Computed values

crystal & symmetry & theory & r2SCAN electron-phonon resistivity at 300 K in the lowest-resistivity direction [μΩ cm] & ratio of the largest to the smallest principal resistivity calculated with r2SCAN & phonon-limited resistivity at 77 K from the Ziman formula (r2SCAN) [μΩ cm] & phonon-limited temperature coefficient of resistivity α (r2SCAN, 300 K) [% per K] & Drude relaxation time at 300 K (r2SCAN) [fs] & r2SCAN plasma frequency [eV] \\
\hline
Sc5PS4 & Immm & DFT (r2SCAN) & 25.23 & 1.05 & 3.55 & 0.371 & 5.7 & 5.75 \\